Calculated properties

With VASP (PBEsol, Makov-Payne), we obtain for complex of a 4-fold coordinated vacancy with neighboring Sn and Nb atoms in HfO₂ for Δμ(O) = −1 eV a trap depth Et for the first electron of 2.30 eV, an E_opt of the first trapped electron of 3.50 eV and a U_eff of -0.451 eV.